Calculated properties

RPBE ΔSCF on r2SCAN+rVV10 geometries run on adsorbate-free Mo(110), surface Mo atom (bonded to 10 Mo, and to Hf of the adsorbate; 0.1 Å below the adsorbate-free surface's top heavy atom) beside intact adsorbed Hf(OiPr)4, adsorption density 0.65 nm⁻² (remark: its lab check passed, but had no case like this) finished: core-level Mo 3d5/2 binding energy (from the Fermi level, calibrated to one measured line) = 227.43 eV, core-level Mo 3d5/2 binding-energy shift (relative to the substrate's own line) = -0.47 eV